When Sb at the Sn position (Sb_Sn) in SrSnTeO₆ (P312) (growth conditions giving the lowest defect formation energy) is calculated with r2SCAN with HSE06 band edges (remark: further charges may be stable), the formation energy with Fermi level in mid gap is -0.50 eV.

We ran r2SCAN with HSE06 band edges on a Ti-on-La antisite (Ti_La) in La₂Ti₂SiO₉ (C2/m) (4i site, fractional coordinates 0.11, 0, 0.69, growth regime where this defect forms most readily) (remark: further charges may be stable) and found that its formation energy with Fermi level in mid gap is -0.22 eV.

We ran r2SCAN with HSE06 band edges on Pr at the Cd position (Pr_Cd) in CdZnO₂ (Pna2₁) (growth conditions giving the lowest defect formation energy) (remark: further charges may be stable) and found that its formation energy with Fermi level in mid gap is -0.85 eV.

When F at the O position (F_O) in Li₄TaNb₃O₁₂ (R3) (Wyckoff position 9b at (0.01, 0.38, 0.47), most favourable chemical potential limit for the defect) is calculated with r2SCAN with HSE06 band edges (remark: further charges may be stable), the formation energy with Fermi level in mid gap is -1.06 eV.